## orthorhombic GeSi<sub>3</sub> (space group No. 31)
ωB97X results
computed minimum direct energy gap: 5.402 eV